Computed values

r2SCAN gives tetragonal MgSbSr (I4/mmm) a lattice parameter a of 4.609 Å, a unit-cell parameter c of 16.79 Å, a theoretical density of 4.351 g/cm³, a mean distance to the closest neighbouring atom of 3.192 Å and an average distance d_avg from Sb to the 9 nearest atoms of 3.256 Å.
r2SCAN predicts that orthorhombic BaGe4Ni2SrZn2 (C222) has a lattice parameter a of 6.016 Å, a lattice parameter b of 10.65 Å, a unit-cell parameter c of 6.068 Å, a theoretical density of 6.521 g/cm³, a mean distance to the closest neighbouring atom of 2.646 Å and an average distance d_avg from Ge to the 5 nearest atoms of 2.546 Å.
r2SCAN predicts that WPt2 (Immm) has a lattice parameter a of 2.774 Å, a lattice parameter b of 3.963 Å, a unit-cell parameter c of 8.308 Å, a theoretical density of 20.87 g/cm³, a mean distance to the closest neighbouring atom of 2.732 Å and an average distance d_avg from W to the 12 nearest atoms of 2.777 Å.
r2SCAN predicts that delta′-dititanium nitride has a lattice parameter a of 4.135 Å, a unit-cell parameter c of 8.864 Å, a theoretical density of 4.810 g/cm³, a mean distance to the closest neighbouring atom of 2.052 Å and an average distance d_avg from N to the 6 nearest atoms of 2.067 Å. As measured, it has a = 4.14, c = 8.805 Å (α, tetragonal). As measured, Ti2N (P42/mnm) has a density of 4.91 g/cm³ (X-ray density).
r2SCAN predicts that monoclinic Ag2GaInZn2 (Pm) (remark: doubtful: the k-mesh, or the interpolation on it, may be too coarse) has a lattice parameter a of 5.497 Å and a lattice parameter b of 2.931 Å.
PBEsol gives trigonal C2In2MnMo3 (P3m1) a lattice parameter a of 3.066 Å, a unit-cell parameter c of 13.54 Å, a theoretical density of 8.982 g/cm³, a mean distance to the closest neighbouring atom of 2.265 Å and an average distance d_avg from In to the 12 nearest atoms of 2.989 Å.
r2SCAN gives TaP (I41md) a lattice parameter a of 3.323 Å, a unit-cell parameter c of 11.42 Å, a theoretical density of 11.16 g/cm³, a mean distance to the closest neighbouring atom of 2.526 Å and an average distance d_avg from P to the 6 nearest atoms of 2.532 Å. Measurements on TaP (I41md) find a = 3.319, c = 11.341 Å (NbAs type) and a density of 10.9 g/cm³ (NbAs type).
r2SCAN+D3(BJ) gives monoclinic SSeSi (C2/m) a lattice parameter a of 11.30 Å, a lattice parameter b of 5.675 Å, a unit-cell parameter c of 5.645 Å, a theoretical density of 2.942 g/cm³, a mean distance to the closest neighbouring atom of 2.181 Å and a lattice parameter β (conventional cell) of 119.8 degrees. Measurements on SSeSi (phase not stated) find a density of 2.63 g/cm³ (orthorhombic, shock-synthesised).